Simulation summary

formula, symmetry, case, theory, remark, result
the gas-phase dissociative ionization e⁻ + NbF4(OtBu) → NbF3(OtBu) + F⁺ + 2 e⁻, -, -, ωB97M-V//ωB97X-D3(BJ), not checked against measurements, thermochemical threshold at 0 K 22.80 eV
Ga-vacancy defect near the interface of a pseudomorphically strained Al0.5Ga0.5N epilayer on GaN(0001), -, "3.5 Å into Al0.5Ga0.5N from interface 2, N-face GaN (000-1) / Al0.5Ga0.5N, 4-fold N coordination", HISS, one site in one model; the defect moves or rebonds away from this site; the same calculation in HSE06 missed its lab check, "Et − Ev (+4/+3), GaN 0.30 eV; Et − Ev (+3/0), GaN 0.78 eV"
gas-phase reaction Si(OCH3)3(CH2CH2CH3) + Si(OH)(OSiH3)3 → Si(OH)(OCH3)2(CH2CH2CH3) + Si(OCH3)(OSiH3)3, -, second reactant: a molecular model of a lone silanol; surface modeled: silica, ωB97X-D3(BJ), -, "entropy change at 298 K and 1 bar from the separated reactants to the singlet activated complex of step 1 of 2 -283.0 J/(mol K); ΔZPE‡ relative to separated reactants (singlet path, step 1 of 2) 14.9 kJ mol⁻¹"
reaction TaH3(NH3)Cp2* → TaH2(NH3)Cp2* + H* on N-terminated ε-TaN(10-11), -, -, rev-vdW-DF2, "a lower path, on which other bonds change too, may exist", length of the breaking Ta-H bond in the transition state 2.77 angstrom; TS imaginary mode frequency with a frozen slab (absolute value) 687 cm-1; net QTAIM charge on the adsorbate in the transition state -0.78 e; ΔE_ZPE‡ for the forward reaction -0.06 eV
a free-standing (010) film of 6 cation layers cut from brookite (Pbca) TiO2, -, "indexed on a 9.2 × 5.4 × 5.1 Å cell, with 2 HF taken up on each face per 47 Å² cell", one-shot HSE06 on r2SCAN+rVV10 orbitals and geometries, not checked against measurements; sensitive to the arrangement of H; one-shot gaps come out too wide in this compound; the k-mesh can miss a band edge, electron affinity Eea of the termination with the higher vacuum energy 4.51 eV; χ (surface with lower E_vac) 4.12 eV; calculated E_gap (counting any surface states) 4.57 eV
reaction Rh(CH2CHCHCH2)(Cp)* → Rh(Cp)* + CH2CHCHCH2* on Rh(211) precovered with 7.9 NH per nm², -, in-plane cell area 1.78 nm², optB88-vdW//rev-vdW-DF2, the same calculation in rev-vdW-DF2 missed its lab check on clean surfaces' barriers, transition-state energy relative to the adsorbed reactant 0.62 eV; transition-state energy referenced to the vapour-phase reactant -0.53 eV
ZnO (P63mc) with Y on 1.39% of the Zn sites (5.9×10²⁰ cm⁻³), -, "periodic array of neutral dopants, at the undoped r2SCAN lattice, no spin-orbit coupling", TASK on r2SCAN geometries, not checked against measurements, "Fermi energy referenced to the CBM (RBA, dopant-free host, same electron density) 0.789 eV; g(EF) of the undoped host in the rigid-band model at equal electron concentration 1.4e+21 per eV per cm³"
adsorbate-free amorphous InGaZnO4, -, "etch step F2(g) → F (on 1 O) + F (on 2 Zn) (F2 breaking its F-F bond), simulation cell of 1.16 nm²", r2SCAN+rVV10, not checked against measurements; one patch of a glass that a learned potential made, binding energy of the reactant to the surface (negative if bound) -0.28 eV
"Ge(111), with one H on each top Ge atom", -, "etch step (*Ge)GeH2(OH) + H(g) → *Ge• + GeH3(OH)(g) (H• breaking the last Ge-Ge back bond), 1.25 nm² cell", HSE06-D3(BJ)//r2SCAN+rVV10 with a ωB97M-V cluster correction, r2SCAN+rVV10 missed its lab check on barriers; no saddle was found; semilocal DFT tends to lower or remove radicals' barriers, "overall activation energy with desorption included, taken as the largest climb from any state to a later one 0.30 eV"
GaF3(01-12) (5-fold-coordinated site), -, "ligand transfer F* + HBr → Br* + HF, which hands Br to a top Ga atom (originally bonded to 5 F), surface area of 2.01 nm² per cell", r2SCAN+rVV10, -, difference in zero-point vibrational energy between the separated products and the separated reactants 0.05 eV
the reaction AlH(CH3)2* → Al(CH3)2* + H* on Al/Sc-terminated Al3Sc(111) precovered with 5.2 I per nm², -, 1.16 nm² cell, optB88-vdW//rev-vdW-DF2, the same calculation in rev-vdW-DF2 missed its lab check on clean surfaces' barriers; any barrier to entering the layer is left out, transition-state energy referenced to the vapour-phase reactant -1.14 eV
binding of C2H3O2⁻ to [Ru(C2H3O2)(H2O)5]⁺ in water to form [Ru(C2H3O2)2(H2O)4] and H2O, -, "ligand, in any protonation state: acetate", ωB97M-V/SMD//B3LYP-D4 with 12 explicit outer waters, this method missed its lab check; the method's mean absolute error on like measurements is 2.5 log units, log K for binding at 25 °C 4.4; standard reaction Gibbs energy at 25 °C -25.3 kJ mol⁻¹
amorphous Ga-Zn oxide (Ga:Zn = 1:2), -, "O atom (of a hydroxyl; neighbours Ga at 2.04 Å (which has 5 O), Zn at 2.08 Å (4 O); H at 0.979 Å; 0.98 Å from the defect) at interstitial H (charge +1; as a hydroxyl; nearest metals Ga at 2.4 Å, Zn at 2.5 Å, Zn at 2.6 Å, Zn at 2.8 Å and Ga at 2.9 Å)", r2SCAN meta-GGA, such values missed their lab check; a learned potential made the glass; includes a lasting rearrangement of the glass, ¹⁷O QCC (C_Q) -6.08 MHz; asymmetry ηQ of the quadrupole coupling tensor 0.81
polar Pca2₁ phase of Hf0.5Zr0.5O2 with 3.12 cat.% Zn and compensating vacancies on 1.56% of O sites, -, "(111) thin film, -2% epitaxial strain, one Zr16Hf15ZnO63 SQS supercell, lowest unconstrained path found for ferroelectric switching of 32 f.u.", HSE06 on r2SCAN+rVV10 geometries, not checked against measurements, polarization reversal barrier 23.6 meV per formula unit
rutile tin dioxide, "P42/mnm, tetragonal", "(F_O + Ga_Sn) complex, charge +1, spin 1/2, about Cs symmetry, nucleus: Sn with 6 O at 2.05 to 2.09 Å, 4.86 Å from the atom with the most spin, mean of 2 alike", r2SCAN on HSE06 geometries, the isotropic part lacks core polarization, ¹¹⁹Sn isotropic hyperfine parameter 20.4 MHz; A_dip(¹¹⁹Sn) (A∥ = A_iso + 2A_dip) -0.42 MHz
wet-etch reaction in which liquid water breaks the Si-Si bond of silicon modeled as a SiF3-SiH2SiH3 cluster, -, "3 additional explicit water molecules, pure water, associative mechanism", PBE0-D3(BJ)/SMD//B3LYP-D4, this method missed its lab check, "reactant-complex free energy at 25 °C, referenced to the free reactants 23.1 kJ mol⁻¹; G_rel of the Si–O bond-forming, H-transfer transition state TS1 (25 °C, zero at separated reactants) 51.1 kJ mol⁻¹; Gibbs free energy of the intermediate (adduct) relative to the separated reactants at 25 °C 5.8 kJ mol⁻¹; second transition-state free energy at 25 °C for silicon–silicon bond cleavage with 3 hydrogen transfers, referenced to infinitely separated reactants 83.6 kJ mol⁻¹; ΔGPC relative to isolated reactants (T = 25 °C) -71.3 kJ mol⁻¹"
a CuInP2S6-type monolayer of CuYP2S6, -, "uniform polarization reversal at fixed lattice, starting with the dipole pointing up, s is the path length over all atoms", r2SCAN+rVV10, not checked against measurements, "electrostatic potential discontinuity Δφ(s = 0.29 Å), upper vacuum minus lower 0.42 V; electrostatic potential discontinuity Δφ(s = 0.58 Å), upper vacuum minus lower 0.33 V; electrostatic potential discontinuity Δφ(s = 0.9 Å), upper vacuum minus lower 0.20 V; electrostatic potential discontinuity Δφ(s = 1.2 Å), upper vacuum minus lower 0.08 V; electrostatic potential discontinuity Δφ(s = 1.51 Å), upper vacuum minus lower 0.00 V"
elementary step Ta(CH3)3Cl2* → Ta(CH3)3Cl* + Cl* on the Si termination of TaSi2(10-12) at 17.7 nm⁻² Ta precoverage, -, in-plane cell area 1.53 nm², RPBE//rev-vdW-DF2, "the surface itself rearranges; it may split as it lands; the layer has a lower arrangement that the search missed; the barrier may be far too high, as the path may not begin at the reactant's lowest pose", transition-state energy relative to the adsorbed reactant 0.79 eV
gas-phase oxygen transfer Mo(EtCp)2 + N2O → MoO(EtCp)2 + N2, -, -, ωB97M-V//ωB97X-D3(BJ), this method missed its lab check on activation energies; a far lower saddle may exist, H(TS) − H(separated reactants) at 298 K on the singlet (S = 0) surface -77.0 kJ mol⁻¹
zirconium carbide (ZrC), "Fm-3m, cubic", point defect Fe_Zr, RPBE on r2SCAN geometries, not checked against measurements, "defect formation energy of dissolved Fe, chemical potentials fixed by bulk Fe and bulk Zr 4.77 eV"
nickel (Ni), "Fm-3m, cubic", "substitutional Ta (Ni site) at the 1/2⟨110⟩ dislocation of edge character, 1/2⟨110⟩(111) slip system, dislocation line along ⟨112⟩, one defect every 8.7 Å along the dislocation", RPBE, -, "nearest-neighbor distance of Ta at the dislocation core 2.49 angstrom; net charge of Ta at the dislocation core from Löwdin population analysis -0.11 e; m_Hirshfeld(Ta) at the dislocation core 0.20 μ_B; distance r from the core center, most stable site 2.9 angstrom; ΔV/V (Voronoi) of its most favorable site in the clean core 6.3 %"
reaction of AlF2(H2O)–OAl(OH)2(H2O) (model compound for Al2O3) with HF and the H3O⁺ ion that cleaves the Al–O linkage in water, -, "reactants plus 3 explicit H2O, preformed etchant complex conc. 1 M, incoming group attaches to the metal first", ωB97M-V/SMD//B3LYP-D4, "this method missed its lab check; includes the metal's uptake of water; the metal may hold too few waters; forms with a further bridge, which can be much lower, were left out", "electronic energy of the reactant complex relative to the isolated reactants -172.2 kJ mol⁻¹; relative electronic energy of TS1 (Al–F bond forming, separated reactants = 0) -148.8 kJ mol⁻¹; Eel(intermediate) − Eel(separated reactants) with the bond intact and a new non-H2O ligand on the metal -201.9 kJ mol⁻¹; electronic energy of the second transition state (Al–O bond breaking) with respect to the isolated reactants -154.3 kJ mol⁻¹; electronic energy of the product complex relative to the isolated reactants -172.2 kJ mol⁻¹"
CCHCH2CHCCH2CH2CO + O → CCHCH2CHCCHCH2CO + OH reaction with all species adsorbed on Pt(111), -, -, optB88-vdW//rev-vdW-DF2, the same calculation in rev-vdW-DF2 missed its lab check, activation energy relative to the separately adsorbed reactants 1.49 eV
Si–O bond cleavage in the gallium silicate cluster model SiF3–OGa(OH)2(H2O) by F⁻ in aqueous solution, -, "3 additional explicit water molecules, 1 M etchant, associative mechanism", ωB97M-V/SMD//B3LYP-D4, "this method missed its lab check; the metal has fewer neighbors than in many solids, so may react far more easily than its film; the metal may hold too few waters; forms with a further bridge, which can be much lower, were left out", "gas-phase electronic component of the free-energy barrier at 25 °C -5.8 kJ mol⁻¹; ΔΔG‡_solv (continuum model, 25 °C) 46.3 kJ mol⁻¹; zero-point correction to the Gibbs free energy barrier at 25 °C -4.6 kJ mol⁻¹; thermal enthalpy part of the Gibbs energy barrier at 25 °C 0.7 kJ mol⁻¹; entropic component of the activation free energy (−TΔS, 25 °C) -4.8 kJ mol⁻¹"
"SiH2Cl2 adsorbate on a bare diamond(100) slab, symmetric (2×1) dimer reconstruction", -, "adsorbed without dissociation, 0.99/nm²", r2SCAN+rVV10, "a lower magnetic state wasn't used; at best metastable, as a reacted form is lower in r2SCAN+rVV10", Bader net charge on the adsorbed molecule or its fragments -0.01 e; change in vacuum level on adsorption -0.40 eV
amorphous In-Zn-O with In:Zn = 5:1, -, "O atom (bonded to 3 In; to 4 In without the defect; 2.99 Å from the defect) at two interstitial H from a split H2 (charge 0; as one H on metal and a hydroxyl; the metals nearest to either H are In at 1.8 Å, Zn at 2.3 Å, In at 2.6 Å, In at 2.8 Å and In at 3.2 Å)", r2SCAN meta-GGA, such values missed their lab check; a learned potential made the glass, ¹⁷O QCC (C_Q) 1.91 MHz; asymmetry ηQ of the quadrupole coupling tensor 0.71
amorphous SiOCN with 11% H (modelled as Si40O40N18C10H14), -, "reaction Si-N + HBr → Si-Br + H-N of one molecule with one Si-N bond, at one 1.74 Å bond picked as typical, with the attacked Si bonded to 3 O and 1 N, and the leaving N to 1 H and 2 Si at angles of 107° and 139° to the bond", PBE0-D3(BJ) on r2SCAN+rVV10 geometries, the glass is a bond-switching model, calculated band gap Eg at Γ of the pristine host (no molecule present) 6.67 eV; calculated HOMO–LUMO gap of the reactant-complex cell at Γ 6.66 eV
polar orthorhombic (Pca21) HfO2 with Ca on 3.12% of the cation sites and Mo on 3.12% of the cation sites, -, "stress-free, one quasi-random Hf30CaMoO64 cell, single domain, axis 1 the long one and 3 along the polarization as counted from fluorite", r2SCAN+rVV10, not checked against measurements, piezoelectric tensor element e33 -1.47 C m⁻²; piezoelectric tensor element e31 -2.04 C m⁻²; piezoelectric tensor element e32 -1.59 C m⁻²; piezoelectric tensor element e15 -0.28 C m⁻²; piezoelectric tensor element e24 0.67 C m⁻²
hexagonal lanthanum oxide, "P-3m1, trigonal", "point defect Ge_La, μ_tot(q = 0) = 1 μB, μ_tot(q = -1) = 0 μB, q = 0 in a metastable atomic configuration", r2SCAN meta-GGA, one charge is never the lowest (negative U); such energies were too low in their lab check, "vertical emission energy for radiative electron capture at charge state 0 1.28 eV; vertical defect-to-conduction-band transition energy, initial charge -1 3.61 eV"
N on O's site near the interface of amorphous SiO2 on amorphous InGaZnO4 (model 2), -, 1.5 Å into the amorphous InGaZnO4 from interface 1, TASK, one site in one model; a metastable level in HSE06; the glass itself may hold the carrier; the defect moves or rebonds away from this site; a nearby site is lower; a lower state of another sort isn't counted; includes a wider rearrangement of the stack; an unsure charge correction; the same calculation in HSE06 missed its lab check, "E(+4/+3) − EV, with EV of amorphous InGaZnO4 2.32 eV"
otherwise saturated H/Si(110) surface, -, "reaction SnCl3* + H* → SnCl2* + HCl(g) (elimination from an adsorbed fragment; the group's Cl leaves with the other site's H, and its Sn atom bonds to that site) at two bonded surface atoms (Ge-SnCl3 and Ge-H), in-plane supercell area of 1.25 nm²", r2SCAN+rVV10, -, length of the newly formed Sn–Ge bond in the product 2.65 angstrom
nickel monosilicide (NiSi), "Pnma, orthorhombic", "Pt_Ni–C_Ni pair (with C off-center), isostructural with MnP, 96 sites per supercell, pair at 3.40 Å with a nominal site separation of 3.85 Å, coordination shells sharing 2 host atoms, 4 silicon and 1 nickel atoms around the carbon", r2SCAN meta-GGA, -, minimum C-Si distance 1.88 angstrom; C off-site displacement 0.91 angstrom